Simulation summary

crystal  space group  system  lab value  functional  remark  result
Zn3Sb2P4  P-43m  -  -  optB88-vdW  -  density of states within about 0.4 eV of the Fermi energy 0.218 states/eV per atom
Li3OCl  Pm-3m  -  -  HSE06@PBE  -  calculated max. energy gap near E_F 6.494 eV; calculated E_LUMO − E_HOMO 6.494 eV
AlIn2SbAs2  P3m1  (11-20)-oriented surface, film 8.7 angstroms in thickness  -  PBE+D3(BJ)  -  IP 4.92 eV
Ga6AsP2Sb3  P31m  (10-10) surface, 18.7 Å film  -  r²SCAN  -  E_vac − E_CBM 4.21 eV
copper germanium selenide  Cm  point defect Sb_Ge, site fraction 1/5  -  PBE  -  ΔE_sub 0.62 eV
CdAu3  Pm-3m  (111)-oriented surface, film 7.3 angstroms in thickness  -  PBE  -  work function 4.80 eV
Pb5S4Se  I4/mmm  (100) surface, 8.3 Å film  -  HSE06  -  IP 4.85 eV
ordered Mg0.5Cd0.5AlInS4  Imm2  -  -  PBE  -  formation energy per atom -0.87 eV/atom
ordered Mg0.5Hg0.5Se0.5Te0.5  R3m  (11-20)-oriented surface, film 8.9 angstroms in thickness  -  PBE  -  calculated direct band gap 1.535 eV
monoclinic Ga2S3  Cc  (010) surface, 6.6 Å film  -  PBEsol  -  E_vac − E_CBM 3.98 eV
Si4GeC3  P-43m  -  -  LDA  -  V/N 12.3 Å^3/atom
A15 Nb3Ga  Pm-3n  neutral H interstitial, 32-atom cell  -  r²SCAN  -  density of states within about 0.4 eV of the Fermi energy 1.106 states/eV per atom
MoFeAs2  Pmn21  point defect W_Mo, 12.5% W substitution  -  r²SCAN  -  density of states within about 0.4 eV of the Fermi energy 0.520 states/eV per atom; spin polarisation in the vicinity of the Fermi level -30.29 %; M_tot per cell 18.04 μ_B; largest local spin magnetic moment μ_spin 2.435 μ_B
ordered AlIn0.5Ga1.5As2N  Cm  -  -  PBEsol  -  bulk elastic modulus 92 GPa
Hg2CdS3  P3m1  (11-20)-oriented surface, film 8.3 angstroms in thickness  -  TPSS  -  IP 5.67 eV
Cu5Ni  P2/m  (001)-oriented surface, film 18.7 angstroms in thickness  -  EAM (force field)  -  surface energy 1.46 J/m2
CuAu-ordered GaP0.5As0.5  -  neutral point defect Va_P, cell size N_atoms = 32  undoped GaP0.5As0.5 (alloy, F-43m): band gap = 2.05 eV  PBE  -  calculated max. energy gap near E_F 0.459 eV; calculated E_LUMO − E_HOMO 0.000 eV
NiRuGe2  P21  (001)-oriented surface, film 4.7 angstroms in thickness  -  PBEsol  -  mean NN distance 2.416 Å; distance between the top and bottom atomic planes of the slab 3.069 Å; closest atom–atom distance 2.375 Å
ordered W0.75Mo0.25S2  Imm2  neutral point defect Va_W (site 1 of 2), 24-atom cell, chemical potentials of the pure elements  -  vdW-DF-cx  -  formation energy E_f 6.53 eV
Y2Al3InN6  C2/m  -  -  LDA  -  calculated band-gap energy 1.37 eV
ZrSnS4  P2/m  sheet, 3 layers  -  PBE+D3(BJ)  -  mean NN distance 2.556 Å; thickness d from the bottommost to the topmost atom 14.53 Å; mean interlayer spacing ⟨d⟩ 5.789 Å
NaNCO  Cm  -  -  PBEsol  -  electron band mass 0.66 m0
Al2RuNb  I-4m2  point defect Ag_Ru, site fraction 1/8  -  PBEsol  -  a-axis lattice constant 3.910 Å; c lattice constant 7.916 Å; average distance from the dopant site to its 12 nearest neighbors 2.811 Å; relative change in mean atomic volume 1.252 %
Ca3CTe  Pm-3m  point defect Bi_Te, site fraction 1/7  -  optB88-vdW  doubtful: it includes the strain energy of another functional's geometry  ΔE_sub 0.65 eV